Computed values

Crystal	System	Method	Remark	Binding energy (positive if bound) relative to 3 separate atoms of interstitial H 8.3 Å into the Si0.75Ge0.25 (Fermi level at mid-gap of Si0.75Ge0.25) [eV]	Binding energy (positive if bound) relative to 3 separate atoms of interstitial H 8.3 Å into the Si0.75Ge0.25 (Fermi level at the CBM of Si0.75Ge0.25) [eV]
Si vacancy with added 3 H near the interface of pseudomorphic Si0.75Ge0.25 on Si(001)	d_int = 3.4 Å (in Si0.75Ge0.25, from interface #1)	DFT-r2SCAN	one site in one model; not checked against measurements	6.15	4.83